Calculated properties

Compound  Case  Method  Remark  Calculated mean energy of the majority-spin Nb d level in the gap (above the valence band edge) [eV]  Calculated bottom of the majority-spin Nb d level in the gap (above the valence band edge) [eV]  Calculated top of the majority-spin Nb d level in the gap (above the valence band edge) [eV]  Filling of the majority-spin Nb d level in the gap [%]  Share on Nb of the majority-spin Nb d level in the gap [%]
SnO₂ (P42/mnm) with a substitutional niobium concentration of 1.7×10²¹ cm⁻³ (6.25% of the tin positions)  neutral dopants arranged periodically, fixed undoped r2SCAN cell, without spin-orbit interaction  HSE06 on r2SCAN geometries  not checked against measurements  2.95  2.94  2.96  100  76